Computed values

LiIrAu in Imma, -3.6% uniaxial strain along [100], other dimensions held / PBEsol (remark: doubtful) / elastic strain energy 24.98 meV per atom
MoReS3Se, sheet, +0.75% uniaxial strain along a shortest lattice vector / PBEsol / cell parameter a 3.133 Å / b lattice parameter 5.526 Å / mean nearest-neighbor separation 2.399 Å / distance between the outermost atomic planes 3.299 Å / shortest bond length from Se to its first coordination sphere 2.533 Å / longest Se bond length in the first coordination shell 2.565 Å
monoclinic SnMgGe2N4 in Cm, +2.4% biaxial strain in the (001) plane / HSE06@PBE / calculated VBM–CBM gap 1.88 eV
hexagonal Pd2RuNiGe2 in P-6m2 / MACE-MPA-0 (machine-learned potential) / cell volume per atom 14.1 Å³ per atom
PbFeO3 in Pm-3m / PBEsol / mass per unit volume 9.241 g/cm3 / mean nearest-neighbor separation 2.070 Å / cell parameter a 3.823 Å / average of the 12 shortest interatomic distances from the Pb site 2.704 Å
SiC in P63/mmc / GFN1-xTB (tight binding) / relative energy E_rel (reference: P63mc structure) 853.8 meV per atom
tetragonal LiIn3As2Se2 in P-4m2 / PBEsol / m_h* (harmonic average over directions) 0.108 m₀ / G_VRH 19.18 GPa / modulus of elasticity (Hill average) 49.93 GPa / elastic tensor component C11 83.12 GPa / elastic tensor component C12 20.25 GPa
tetragonal Ba3ZrTi2O9 in P4/mmm, +3% biaxial strain in the (100) plane / PBEsol / calculated VBM–CBM gap 1.71 eV